With BEEF-vdW, we obtain for a neutral Ga vacancy (site 4 of 8) in Ga4PAs3 (P3m1) (48-atom cell, from the pure elements) (remark: doubtful: it includes the strain energy of another functional's geometry) an E_f of 3.89 eV.
Calculations on a neutral S-on-Se antisite (site 1 of 6) in In3Ga5Se6S2 (P3m1) (48-atom cell, from the pure elements) with DFT-r2SCAN (remark: doubtful: it includes the strain energy of another functional's geometry) yield an E_f of -0.25 eV.